| Formula | Symmetry | Theory | Enthalpy of formation [eV per atom] |
|---|---|---|---|
| Bi₄Sb₄Se₆Te₅S | Pm | PET-MAD-S 1.6+D3(BJ) (machine-learned potential) | -0.3 |